r²SCAN+rVV10 predicts that a sheet of boron nitride (BN) [P-6m2, No. 187] (1-layer) has a cleavage energy of 0.4 J/m².
PBE+D3(BJ) predicts that a sheet of InSbTe3 [R3m, No. 160] (number of layers: 2) has a cleavage energy of 0.5 J/m².
PBE+D3(BJ) predicts that a sheet of VSn2S2Se4 [C2/m, No. 12] (number of layers: 2) (remark: doubtful: the cells may differ in a second way, such as a distortion that only some of them made, so their differences needn't come from the stated change) has a cleavage energy of 0.4 J/m².
r²SCAN+D3(BJ) predicts that a sheet of InSbSTe2 [R3m] (1 layer) has a cleavage energy of 0.3 J/m².